First-principles data

B3NP2 in Imm2, under uniaxial strain of +3.6% in the [001] direction
functional: r²SCAN
remark: without LO-TO splitting
highest zone-center phonon frequency: 934 cm⁻¹

CuBO2 in I-42d
functional: GGA-PBEsol
remark: without LO-TO splitting
highest zone-center phonon frequency: 916 cm⁻¹